{"compound": "hexagonal Nb3Te4(10-10)/trigonal Te(10-10)", "method": "r2SCAN+rVV10", "shortest film–substrate distance [angstrom]": 2.76, "interface dipole barrier [eV]": -0.670}
{"compound": "cubic Cu(100)/orthorhombic GeAsSe(001)", "method": "r2SCAN+rVV10", "shortest film–substrate distance [angstrom]": 2.41, "interface dipole barrier [eV]": -0.0639}
{"compound": "cubic Au(111)/orthorhombic BeSiN2(010)", "method": "r2SCAN+rVV10", "shortest film–substrate distance [angstrom]": 2.27, "interface dipole barrier [eV]": 0.391}
{"compound": "P4/ncc Sr3SiO5(110) on Cmc21 Si2N2O(100), fit 2", "method": "r2SCAN+rVV10", "shortest film–substrate distance [angstrom]": 1.57}
{"compound": "cubic V3Sn(111)/rhombohedral CsICl2(01-12)", "method": "r2SCAN+rVV10", "shortest film–substrate distance [angstrom]": 2.33, "interface dipole barrier [eV]": -0.593}
{"compound": "cubic TiN(100)/orthorhombic Sr3Sn2O7(100)", "method": "r2SCAN+rVV10", "shortest film–substrate distance [angstrom]": 1.96, "interface dipole barrier [eV]": 1.83}
{"compound": "monoclinic Ni3Sn4(20-1)/orthorhombic Ag2SeO4(111)", "method": "r2SCAN+rVV10", "shortest film–substrate distance [angstrom]": 2.10, "interface dipole barrier [eV]": -0.406}
{"compound": "cubic Th(100)/cubic C(100)", "method": "r2SCAN+rVV10", "shortest film–substrate distance [angstrom]": 2.50, "interface dipole barrier [eV]": -1.63}
{"compound": "cubic Au(111)/rhombohedral LaCuO2(01-12)", "method": "r2SCAN+rVV10", "shortest film–substrate distance [angstrom]": 2.35, "interface dipole barrier [eV]": 1.56}
{"compound": "tetragonal Sn(110)/orthorhombic Pt2Ge3(100)", "method": "r2SCAN+rVV10", "shortest film–substrate distance [angstrom]": 2.62, "ΔΦ (Sn relative to Pt2Ge3) [eV]": -0.180}
{"compound": "cubic Al(111)/monoclinic Ta2O5(100)", "method": "r2SCAN+rVV10", "shortest film–substrate distance [angstrom]": 1.88, "interface dipole barrier [eV]": -0.432}
{"compound": "rhombohedral RbLuS2(10-14)/trigonal SiO2(10-10)", "method": "r2SCAN+rVV10", "shortest film–substrate distance [angstrom]": 2.01, "interface dipole barrier [eV]": -1.75}
{"compound": "tetragonal W5Si3(101)/monoclinic Te2O5(001)", "method": "r2SCAN+rVV10", "shortest film–substrate distance [angstrom]": 1.84, "interface dipole barrier [eV]": -1.37}
{"compound": "P63/mmc Mg(0001) on I-42d MgSiAs2(110)", "method": "r2SCAN+rVV10", "shortest film–substrate distance [angstrom]": 2.68, "interface dipole barrier [eV]": -0.440}
{"compound": "tetragonal TaRu(101)/tetragonal ThOS(001)", "method": "r2SCAN+rVV10", "shortest film–substrate distance [angstrom]": 2.36, "interface dipole barrier [eV]": 0.0581}
{"compound": "hexagonal C(0001)/monoclinic In2Ge2O7(010)", "method": "r2SCAN+rVV10", "shortest film–substrate distance [angstrom]": 2.81, "interface dipole barrier [eV]": -0.746}
{"compound": "tetragonal Nb5Te4(110)/triclinic CaGe2O5(10-1)", "method": "r2SCAN+rVV10", "shortest film–substrate distance [angstrom]": 2.19, "interface dipole barrier [eV]": 1.92}
{"compound": "rhombohedral Ga2O3(10-11)/hexagonal BeO(10-10)", "method": "r2SCAN+rVV10", "shortest film–substrate distance [angstrom]": 1.62}
{"compound": "P42/mnm TaO2(100) on Fm-3m Ar(111)", "method": "r2SCAN+rVV10", "shortest film–substrate distance [angstrom]": 3.09, "interface dipole barrier [eV]": 0.298}
{"compound": "P63/mmc WB2(0001) on I4/mcm TlInSe2(100)", "method": "r2SCAN+rVV10", "shortest film–substrate distance [angstrom]": 2.53, "interface dipole barrier [eV]": -0.0398}
{"compound": "cubic ScNi2(110)/cubic ZnS(110)", "method": "r2SCAN+rVV10", "shortest film–substrate distance [angstrom]": 2.17, "interface dipole barrier [eV]": -0.436}
{"compound": "cubic Ag(111)/trigonal MgI2(0001), coincidence cell 2", "method": "r2SCAN+rVV10", "shortest film–substrate distance [angstrom]": 3.25, "interface dipole barrier [eV]": 0.964}
{"compound": "orthorhombic TiB(101)/trigonal AgScSe2(10-12)", "method": "r2SCAN+rVV10", "shortest film–substrate distance [angstrom]": 2.54, "interface dipole barrier [eV]": -0.356}
{"compound": "hexagonal Nb2AlC(0001)/rhombohedral AlF3(0001)", "method": "r2SCAN+rVV10", "shortest film–substrate distance [angstrom]": 1.80, "interface dipole barrier [eV]": -2.07}